First-principles data

Mo2TiN3 [P2/m, no. 10] was studied in PET-OMAD-S (machine-learned potential), where its E_f equals -0.83 eV per atom.

Within r2SCAN+D3(BJ), NdAuPb [P-3m1, no. 164] (remark: doubtful: it includes the strain energy of another functional's geometry) is found to have an E_f of -0.67 eV per atom.

Within DFT-PBE, tetragonal PbTiO3 [P4mm] is found to have an E_f of -2.30 eV per atom. As measured, it has a formation enthalpy of -1198.7 kJ/mol (macedonite, 298.15 K).

GaB3N2P2 [Pmm2, no. 25] was studied in MACE-MPA-0 (machine-learned potential) (remark: doubtful: it includes the strain energy of another functional's geometry), where its E_f equals -0.05 eV per atom.

Within PBE+U, EuNi3C [Imma, no. 74] is found to have an E_f of -0.06 eV per atom.

Within DFT-PBEsol, HfRuMoN3 [I4mm, no. 107] (remark: doubtful) is found to have an E_f of -0.59 eV per atom.

Within SCAN, Ta6CN5 [P2/m, no. 10] (remark: doubtful: it includes the strain energy of another functional's geometry) is found to have an E_f of -0.88 eV per atom.

Within DFT-PBE, CoNi3Ge2Si2 [Pm] is found to have an E_f of -0.38 eV per atom.